Computed values

At the r2SCAN+rVV10 level, CsLa7Al4Ge4As2Te2 [R-3m] shows a modulus of elasticity in shear of 37 GPa and an E of 92 GPa.
According to DFT-r2SCAN, NaTi2TaN4 [P63/mmc] has a modulus of elasticity in shear of 129 GPa and an E of 319 GPa.